{"formula": "LaZrRh", "sg": "P4/nmm", "xc": "DFT (r2SCAN)", "free-carrier plasma frequency [eV]": 4.34, "root-mean-square Fermi velocity [×10⁵ m/s]": 4.27, "resistivity–mean free path product (ρλ) [×10⁻¹⁶ Ω m²]": 11.7, "minimum plasma frequency [eV]": 4.15, "maximum plasma frequency [eV]": 4.70, "electrical resistivity times electron mean free path (ρ·λ) for transport along the best axis [×10⁻¹⁶ Ω m²]": 10.9}
{"formula": "orthorhombic Ca3Zn9Ga2", "sg": "Immm, orthorhombic", "xc": "DFT (r2SCAN)", "Ca 3d partial density of states at the Fermi level per eV per Ca atom": 0.51, "Zn 3d partial density of states at the Fermi level per eV per Zn atom": 0.007, "Ga 4s partial density of states at the Fermi level per eV per Ga atom": 0.038, "Ga 4p partial density of states at the Fermi level per eV per Ga atom": 0.36}